Calculations on the (100) surface of TiSi (space group #65) (5.4-Å-thick slab) with PET-OMAD-S (machine-learned potential) yield an E_surf of 1.73 J m-2.